DFT results

PtBr2F2 (Cmmm); hybrid DFT (HSE06); calculated energy gap: 1.4 eV
LiY7Ni7TiF40 (P1); hybrid DFT (HSE06); calculated energy gap: 4.0 eV
Lu2SeS2 (#15); hybrid DFT (HSE06); calculated energy gap: 3.1 eV
Sc4CsSe6 (#25); DFT (r2SCAN); calculated energy gap: 0.0 eV
Be2Y2O5 (#2); PBE0; calculated energy gap: 6.4 eV
La2OS (#166); DFT (r2SCAN); calculated energy gap: 0.0 eV
Hg3Cd4O7HCl (#12); hybrid DFT (HSE06); calculated energy gap: 1.8 eV
W3Ru2SiC (Fd-3m); DFT (r2SCAN); calculated energy gap: 0.0 eV
NaKSbAsF10 (#2); hybrid DFT (HSE06); calculated energy gap: 4.9 eV
PbSiO4 (#141); hybrid DFT (HSE06); calculated energy gap: 1.9 eV
Be2CuBS4 (#31); hybrid DFT (HSE06); calculated energy gap: 3.7 eV
Al4GaN5 (#160); TASK; calculated energy gap: 4.6 eV
PdLa32Te23 (#82), no spin; r2SCAN+rVV10; calculated energy gap: 0.0 eV
FeSi (#221); DFT (PBEsol); calculated energy gap: 0.0 eV [observed: FeSi (P213): band gap = 0.04 eV (approximate, correlated semiconductor, low-temperature gap)]
MgPb2CaO6 (#146); hybrid DFT (HSE06); calculated energy gap: 2.5 eV
Sr3SiO5 (#130); hybrid DFT (HSE06); calculated energy gap: 5.7 eV
Ga2MgN2 (#194); DFT (r2SCAN); calculated energy gap: 1.9 eV
Hf6Zr4SnO21 (P-1); DFT (r2SCAN); calculated energy gap: 2.3 eV
Al3Y6O (#36); r2SCAN+rVV10; calculated energy gap: 0.0 eV
AlSiP (#160); DD-RSH-CAM; calculated energy gap: 1.8 eV
K6PdPtH2S4O12Cl4 (#1); DFT (r2SCAN); calculated energy gap: 2.8 eV
Cm3TaO7 (Pnma); hybrid DFT (HSE06); calculated energy gap: 4.2 eV
Na2SO3 (#147); hybrid DFT (HSE06); calculated energy gap: 6.4 eV
W2Ta14CsSi16N40 (#5); DFT (r2SCAN); calculated energy gap: 0.0 eV